DFT results

Q: What does HSE06 hybrid DFT give for Ga6As5Sb (Pmm2)?
A: The calculated electronic band gap is 1.0 eV.

Q: What does SevenNet-l3i5 (machine-learned potential) give for HCdOF (Pnma)?
A: The atomic volume is 13 Å³/atom.

Task: estimate the OFR2 result for CaGa2P2O7 (R32).
Answer: hole conductivity effective mass (directional harmonic mean) 1.930 m_e

Task: estimate the MACE-MPA-0 (machine-learned potential) result for Ru4CoNi5 (P2/m).
Answer: K0 239 GPa